DFT results

We ran DFT-PBEsol on SnAl<sub>2</sub>Fe<sub>3</sub> (space group P-3m1) and found that its volume is 12.5 Å³/atom.